Relaxed structures from a DFT study of these cases:
- a 2-atom Mg cluster on Cu(100)
- a single Mg adatom on Cu(100)
- a 3-atom Mg cluster on Cu(100)
- a 4-atom Mg cluster on Cu(100)

They can include metastable forms and reference structures, such as a clean host or a free molecule. Learned potentials proposed many of the starting structures, and made any amorphous part.

A slab (Cu80Mg4), relaxed in PBEsol with the first 32 atoms held:
84
Lattice="10.08 0 0 0 10.08 0 0 0 25.623" pbc="T T F"
Cu 0 0 2.002
Cu 2.52 0 2.002
Cu 5.04 0 2.002
Cu 7.56 0 2.002
Cu 0 2.52 2.002
Cu 2.52 2.52 2.002
Cu 5.04 2.52 2.002
Cu 7.56 2.52 2.002
Cu 0 5.04 2.002
Cu 2.52 5.04 2.002
Cu 5.04 5.04 2.002
Cu 7.56 5.04 2.002
Cu 0 7.56 2.002
Cu 2.52 7.56 2.002
Cu 5.04 7.56 2.002
Cu 7.56 7.56 2.002
Cu 1.26 1.26 3.783
Cu 3.78 1.26 3.783
Cu 6.3 1.26 3.783
Cu 8.82 1.26 3.783
Cu 1.26 3.78 3.783
Cu 3.78 3.78 3.783
Cu 6.3 3.78 3.783
Cu 8.82 3.78 3.783
Cu 1.26 6.3 3.783
Cu 3.78 6.3 3.783
Cu 6.3 6.3 3.783
Cu 8.82 6.3 3.783
Cu 1.26 8.82 3.783
Cu 3.78 8.82 3.783
Cu 6.3 8.82 3.783
Cu 8.82 8.82 3.783
Cu 0.005 0.003 5.567
Cu 2.515 0.003 5.567
Cu 0.004 2.525 5.57
Cu 2.516 2.525 5.57
Cu 5.037 2.525 5.567
Cu 7.563 2.525 5.567
Cu 0.005 5.036 5.57
Cu 2.516 5.036 5.57
Cu 5.037 5.035 5.568
Cu 7.563 5.035 5.567
Cu 0.005 7.557 5.567
Cu 2.515 7.557 5.567
Cu 5.043 7.563 5.567
Cu 7.557 7.562 5.567
Cu 5.043 10.077 5.567
Cu 7.557 10.077 5.567
Cu 3.777 1.263 7.348
Cu 6.3 1.265 7.333
Cu 8.823 1.263 7.348
Cu 3.777 6.297 7.348
Cu 6.3 6.295 7.333
Cu 8.823 6.297 7.349
Cu 3.775 8.82 7.333
Cu 8.825 8.82 7.333
Cu 1.26 1.255 7.369
Cu 1.26 3.78 7.383
Cu 3.785 3.78 7.369
Cu 6.3 3.78 7.361
Cu 8.815 3.78 7.369
Cu 1.26 6.305 7.369
Cu 1.26 8.82 7.361
Cu 6.3 8.82 7.377
Cu 5.02 0.02 9.092
Cu 7.58 0.02 9.093
Cu 2.527 2.513 9.096
Cu 5.042 2.531 9.122
Cu 7.558 2.531 9.122
Cu 10.073 2.513 9.095
Cu 2.527 5.047 9.095
Cu 5.042 5.029 9.122
Cu 7.558 5.029 9.122
Cu 10.074 5.047 9.095
Cu 5.02 7.541 9.093
Cu 7.58 7.54 9.093
Cu 0.012 7.562 9.122
Cu 2.509 7.562 9.122
Cu 0.011 10.078 9.122
Cu 2.509 10.078 9.122
Mg 6.298 1.128 11.046
Mg 6.299 6.432 11.046
Mg 3.911 8.82 11.046
Mg 8.688 8.819 11.046
